crystal  space group  system  method  remark  result
Hg3NbF6  P-31m  r2SCAN structure  PBEsol  without dispersion, so weakly bound layers or chains may lie too far apart  Sharvin conductance per unit area through the (0001) plane 0.00478 ×10¹⁵ S/m²; Sharvin conductance per unit area through the (101̄0) plane 0.389 ×10¹⁵ S/m²; Sharvin conductance per unit area through the (112̄0) plane 0.386 ×10¹⁵ S/m²; Sharvin conductance per unit area through the (101̄1) plane 0.335 ×10¹⁵ S/m²
an isolated pair of neutral Rb and Rh atoms  -  lowest electronic state found, classical scattering by the repulsive part of the potential, by centre-of-mass energy  scalar-relativistic CCSD(T)  not checked against measurements; less sure, as one determinant describes the pair poorly  diffusion cross section at 100 eV 4.59 Å²; diffusion cross section at 300 eV 3.01 Å²; diffusion cross section at 1000 eV 1.70 Å²; diffusion cross section at 3000 eV 0.885 Å²
zinc-blende boron phosphide  -  ruthenium substitutional on boron (Ru_{B}), [defect] = 1×10²⁰ cm⁻³, q = +1, ignoring scattering from mobile carriers  HSE06 (partly with r2SCAN force constants) + T-matrix and Boltzmann transport  the same calculation in r2SCAN missed its lab check on dopants that give free carriers; from a small supercell, whose images affect the defect strongly  κ_ph at T = 200 K 233 W m⁻¹ K⁻¹; κ_ph at T = 400 K 128 W m⁻¹ K⁻¹; κ_ph at T = 600 K 94.3 W m⁻¹ K⁻¹
YAgSb₂  #129  after r2SCAN structural relaxation  HSE06 + Boltzmann transport with a constant relaxation time  the same calculation in r2SCAN missed its lab check on Hall coefficients for a constant mean free path; a component's sign depends on the scattering that is assumed; may not be converged; so anisotropic that a polycrystal's value can lie far from the mean  ordinary low-field Hall coefficient R_H for B ∥ a at 295 K (negative for electrons) -25.3 ×10⁻¹⁰ m³/C; normal Hall coefficient at 295 K in a weak magnetic field parallel to c (negative for n-type conduction) -1.24 ×10⁻¹⁰ m³/C; ordinary Hall coefficient R_0 in the weak-field limit at 295 K, averaged over directions (negative for electron-like carriers) -17.3 ×10⁻¹⁰ m³/C
methylated amorphous SiO₂ with 2.8 Si-CH₃/nm² and 1.4 OH/nm² (model of SiOCH)  -  reaction O-H* + Mo(NtBu)2(NMe2)2 → O-Mo(NtBu)(NHtBu)(NMe2)2* (Mo(NtBu)2(NMe2)2 = bis(tert-butylimido)bis(dimethylamido)molybdenum), 1.45 nm² surface unit cell, gas-phase pressure of 10 Pa  transition-state theory on HSE06-D3(BJ)//r2SCAN+rVV10  r2SCAN+rVV10 missed its lab check on sticking probabilities; one patch of a glass that a learned potential made; the slab may have a lower form; with estimated vibrations  log10 k_fwd (k_fwd in s⁻¹, adsorbed reactant) at 250 °C 8.1
gas-phase reaction Al(C2H5)2Cp → AlH(C2H5)Cp + C2H4  -  -  RPBE//PBE0-D3(BJ)  the same calculation in ωB97M-V missed its lab check on main-group barriers  ΔH‡ at 298 K for one step 136.9 kJ/mol
Cl interstitial in amorphous InGaZnO₄ (cooling rate 3 K/ps)  -  position occupied in the -1 charge state by chloride, with Zn–Cl bond distances of 2.29 and 2.46 Å, ε_F at the CBM, Cl chemical potential taken from ½Cl₂  r2SCAN  a learned potential made the glass; not checked against measurements; one site in one model  formation energy at charge -1 -1.14 eV
a-In–Ga–Zn–O with cation ratio In:Ga:Zn = 2:1:3  -  H atom (neighbours Zn at 1.83 Å (which has 4 O), Zn at 1.88 Å (4 O); nearest O at 2.20 and 2.26 Å) with the most spin in its sphere at interstitial H (charge 0; as H on metal; nearest metals Zn at 1.8 Å, Zn at 1.9 Å, Zn at 2.6 Å, Ga at 2.6 Å and Zn at 3.0 Å)  LAK on r2SCAN geometries  a learned potential made the glass; the structure isn't a minimum in HSE06; this form is never the stable one in HSE06  isotropic hyperfine constant A_iso of ¹H 929 MHz; principal ¹H hyperfine coupling constant of least magnitude 927 MHz; ¹H hyperfine coupling tensor principal component (intermediate in magnitude) 929 MHz; largest-magnitude principal value of the ¹H hyperfine tensor 930 MHz
gas-phase ion-pair dissociation e⁻ + SOF₄ → SF₄⁺ + O⁻ + e⁻  -  -  r2SCAN-D4//ωB97X-D3(BJ)  not checked against measurements  thermochemical reaction threshold ΔE(0 K) 13.75 eV
4H-silicon carbide  #186  molybdenum substitutional on carbon (Mo_{C}), lattice site of multiplicity 2 and Wyckoff letter b, bonded to 4 Si, bond lengths averaging 1.88 Å  r2SCAN with HSE06 band edges  -  maximum stable charge state, q_max 3 e; lower limit of the stable charge states -1 e
CH₃CH₂CH on the Si-terminated PtSi(011) surface (axes b < a < c)  -  -  rev-vdW-DF2  -  net Bader charge of the adsorbate -0.73 e; ΔΦ_ads at an area of 1.58 nm² per adsorbate -0.24 eV; top harmonic vibrational frequency of the adsorbed species 3009 1/cm
Fe + Ta system (two neutral atoms in free space)  -  most stable electronic state found, E = 0 for the dissociated atoms  scalar-relativistic Hartree-Fock  not checked against measurements; lacks spin-orbit coupling, which matters here  E_int at R = 1 Å 127.6 eV; E_int at R = 1.1 Å 77.26 eV; E_int at R = 1.2 Å 47.92 eV; E_int at R = 1.3 Å 30.92 eV; E_int at R = 1.4 Å 20.51 eV; E_int at R = 1.5 Å 14.12 eV
beta-Ga2O3  C2/m  interstitial Mg, in the lowest form on its migration path  r2SCAN  a rival form or path lies close; not checked against measurements  lowest eigenvalue of the elastic dipole tensor in charge state +2, with the Fermi level at the VBM (positive for lattice expansion) 12.5 eV; P_2 (principal elastic dipole components ordered P_1 ≤ P_2 ≤ P_3, positive = expansive), q = +2, E_F = E_VBM 19.4 eV; maximum eigenvalue of the elastic dipole tensor P_ij for q = +2 and E_F = E_VBM (positive = expansive) 20.6 eV
amorphous In-Ga-Zn oxide (In:Ga:Zn = 2:1:2)  -  Zn atom (bonded to 3 O; 3.60 Å from the defect) at interstitial H (charge -1; as a hydroxyl; nearest metals In at 2.6 Å, Zn at 2.7 Å, In at 2.7 Å, In at 2.7 Å and In at 2.8 Å)  LAK on r2SCAN geometries  such values missed their lab check; a learned potential made the glass; it may ionize in a larger cell; metals trap two of the electrons, and in HSE06 such forms are almost never as stable as charge +1; includes a lasting rearrangement of the glass  nuclear quadrupole coupling constant C_Q of ⁶⁷Zn 55.8 MHz
NH₂/OH/NH-terminated amorphous Si₂N₂O (1.7, 3.4 and 3.4 groups/nm², respectively)  -  reaction O-H* + SiH4 → O-SiH3* + H2, surface cell area 1.18 nm²  optB88-vdW//r2SCAN+rVV10  not checked against measurements; its edge-sharing tetrahedra may be unusually reactive; one patch of a glass that a learned potential made; the slab has a lower form  E(separated products) − E(separated reactants) -1.07 eV
(2×2)-O/Ru(0001) (0.25 ML, hcp hollow)  -  Cl atom (in Cl3MoO; bonded to Mo) of reacted MoOCl4 (split into Cl3MoO (on O and Ru) and Cl (on Ru)), θ = 0.99 nm⁻²  r2SCAN on r2SCAN+rVV10 geometries  other products may be lower  atoms-in-molecules (AIM) charge on Cl in the ground state -0.48 e; atoms-in-molecules (AIM) charge on Cl with the core vacancy present and its charge counted 0.04 e; number of electrons gained by the adsorbate on core-hole formation from Bader analysis, which overestimates the charge transfer 0.83
perovskite-type BaTiO₃ in which hafnium replaces 2 of the titanium atoms in 8 formula units  -  stress-free SQS, one configuration, sp. gr. Cm, pseudocubic c ≥ b ≥ a  PBEsol  the same calculation in r2SCAN+rVV10 missed its lab check; the cell is polar, so this may be a frozen ferroelectric's response  a-axis soft-mode frequency 157 1/cm; frequency of the soft mode polarized along b 157 1/cm; frequency of the c-polarised soft phonon 153 1/cm; soft-mode fraction of the ionic dielectric constant along a 0.13; b-axis soft-mode contribution normalized to the b-axis ionic dielectric constant 0.13; Δε_soft/ε_ion along c 0.37
aqueous Si-Ge scission with HCl as the etching species (SiH₂(GeH₃)-GeH₃ cluster for SiGe)  -  adduct-free direct pathway, 1 M etchant as a preformed complex, 3 added explicit waters  LC-ωPBE-D3(BJ)/SMD//B3LYP-D4  this method missed its lab check; rough, as its top isn't a saddle; ωB97M-V's barriers for Ge and SiGe are far above those from measured etch rates  ΔG‡(25 °C, largest rise from reactants or any earlier minimum) 123.1 kJ/mol; log10(k_Eyring/s⁻¹) per bond at 25 °C with 1 mol/L pre-associated etchant -8.8
anti-aligned van der Waals bilayer of PtS₂ with an AbC bottom layer and a CbA top layer  -  anion sites in capitals, lowest plane first, at a biaxial strain of -4%  LDA  not checked against measurements  E − E(AbC AcB) 81.28 meV per unit cell; interlayer spacing d (between the facing atomic planes) 3.664 Å
an isolated pair of neutral N and Mo atoms  -  lowest electronic state found  scalar-relativistic r2SCAN  -  E_HOMO at R = 0.15 Å -3.00 eV; E_HOMO at R = 0.2 Å -3.03 eV; E_HOMO at R = 0.25 Å -5.33 eV; E_HOMO at R = 0.3 Å -4.98 eV; E_HOMO at R = 0.35 Å -4.45 eV; E_HOMO at R = 0.4 Å -3.99 eV
a-In–Ga–Zn–O with cation ratio In:Ga:Zn = 5:1:3  -  O atom (bonded to 3 In and 1 Zn at 2.06 to 2.23 Å), sample 4, generated by quenching, no defect introduced  LAK on r2SCAN geometries  such values missed their lab check; a learned potential made the glass; the sign means little, as η is near 1  ¹⁷O QCC (C_Q) -0.93 MHz
pristine Cu(100)  -  reaction aniline → NHPh* + H* (by N-H scission), surface cell area 1.01 nm²  RPBE//r2SCAN+rVV10  not checked against measurements  reaction energy to the adsorbed products, relative to the separated reactants 1.13 eV
cubic aluminum arsenide  -  oxygen substitutional on arsenic (O_{As}), charge-state-specific ground-state geometry  r2SCAN  not checked against measurements  Ω_rel for q = -1 with E_F at the valence-band maximum -24.6 Å3; V_rel (q = -1, E_F = CBM) -21.5 Å3; biaxial strain coefficient of the defect formation energy ((001) plane, tensile positive), lowest value over all orientations, charge state -1, Fermi energy at the valence-band edge 67 meV/%; largest (most positive) strain derivative of the formation energy among defect orientations, (001) biaxial tension, charge state -1, Fermi level at the valence band maximum 234 meV/%; strain derivative of the defect formation energy for uniaxial stress along [110] (tensile strain positive), charge state -1, E_F at the VBM, minimum over defect orientations -17 meV/%; upper limit over orientations of the formation energy vs. tensile strain slope, uniaxial stress along [110], charge -1, Fermi energy at the valence band edge 119 meV/%
surface reaction Al(CH₃CH(CH₂)CH₃)F₂(ads) → AlF₂(ads) + CH₃CH(CH₂)CH₃(ads) on the Al termination of Al₃Ti(110)  -  -  RPBE//rev-vdW-DF2  an earlier saddle may be higher; no saddle was found on the path  E_max(proposed path) − E(adsorbed reactant) 0.50 eV; E_max of the proposed path vs. gas-phase reactant -0.56 eV
reaction Ru(Cp)* → Ru(cyclo[CCHCHCHCH])* + H* on Al-terminated RuAl(100)  -  -  rev-vdW-DF2  -  d_TS(C-H), breaking bond 1.77 Å; magnitude of the imaginary frequency at the transition state in the rigid-slab approximation 1372 1/cm; Bader charge on the adsorbate in the transition state (net) -2.29 e; ZPE correction to the forward barrier -0.20 eV
silicon-I  -  carbon–vacancy pair (C_{Si}–V_{Si}), charge +1, spin 1/2, about C3v symmetry, nucleus: Si with 1 C at 1.91 Å and 3 Si at 2.38 to 2.41 Å, 1.91 Å from the atom with the most spin, mean of 3 alike  DD-PBE0 on HSE06 geometries  sensitive to the k-mesh; the isotropic part lacks core polarization  isotropic part of the ²⁹Si hyperfine tensor 23.7 MHz; ²⁹Si anisotropic hyperfine parameter b (with A∥ = a + 2b) 0.39 MHz
uncoated TiN(100) substrate  -  ordered monolayer of the carboxylic acid C9H18O2 (R-COOH → RCOO* + ½ H2, R = octyl), areal density 4.48 nm⁻², 2-molecule supercell  r2SCAN+rVV10 on rev-vdW-DF2 geometries  this kind of calculation missed its lab check; such changes were mostly too negative  work function shift ΔΦ on coating 0.21 eV
pristine Mo(110)  -  tricarbonyl(trimethylenemethane)ruthenium adsorbed on a full inhibitor layer of aniline (bound by aniline → C6H6N* + ½ H2; 2.6 per nm²), less one molecule per cell,, 1.54 nm² surface unit cell, gas-phase pressure of 10 Pa  transition-state theory on rev-vdW-DF2//r2SCAN+rVV10  not checked against measurements; the adsorbed molecule has taken so much charge that it has all but reacted; with estimated vibrations  log10 of the fractional coverage of physisorbed or chemisorbed intact molecules in equilibrium with the gas at 250 °C, not counting reactions 0.0
homogeneous gas-phase silylation step YCl₃ + SiH₄ → Y(SiH₃)Cl₂ + HCl  -  -  transition-state theory with Eckart tunneling on ωB97M-V//ωB97X-D3(BJ)  not checked against measurements; in ωB97M-V at 300 °C it's limited by the products' separation, so only an upper bound  decadic logarithm of the reaction rate constant in cm³ per molecule per second at 100 °C in the high-pressure limit -40.0; decadic logarithm of the reaction rate constant in cm³ per molecule per second at 200 °C in the high-pressure limit -33.2; decadic logarithm of the reaction rate constant in cm³ per molecule per second at 300 °C in the high-pressure limit -28.7; decadic logarithm of the reaction rate constant in cm³ per molecule per second at 400 °C in the high-pressure limit -25.7
ZnO (P63mc) with Ta on 2.08% of the Zn sites (8.8×10²⁰ cm⁻³)  -  periodic array of neutral dopants, at the undoped r2SCAN lattice, site symmetry 3m, no spin-orbit coupling  LAK on r2SCAN geometries  not checked against measurements  height of the Fermi level above the conduction band bottom for rigid-band doping of the pure crystal to the same free-electron density 1.024 eV; N(E_F) of the undoped host with rigid bands filled to the same electron concentration 1.7e+21 per eV per cm³
cubic aluminum phosphide  -  hydrogen substitutional on phosphorus (H_{P}), charge q = 0, off-site relaxation of H, quasi-interstitial beside the vacant site  r2SCAN + T-matrix and Boltzmann transport  this method missed its lab check  concentration of defects at which the phonon thermal conductivity at 300 K falls by 10% 3.5e+18 cm⁻³; concentration of defects at which the phonon thermal conductivity at 300 K falls by 50% 4.7e+19 cm⁻³
Si₄₀O₄₀N₁₈C₁₀H₁₄ model of amorphous SiOCN with 11 at.% hydrogen  -  reaction Si-C + H2O → Si-OH + H-C of one molecule with one Si-C bond, molecule alongside but not yet reacted, at one 1.98 Å bond between the attacked Si (bonded to 3 O, 1 C) and the leaving C (bonded to 2 H, 2 Si, at 101°, 102° and 140° to the bond), selected for its low transition state  r2SCAN+rVV10  the glass is a bond-switching model  distance of the departing carbon atom from the attacked silicon atom 2.06 Å; r(Si_attacked–O_molecule) 1.84 Å; d(O_molecule–H_transferred) 0.98 Å; distance between the leaving C and the transferred H 2.26 Å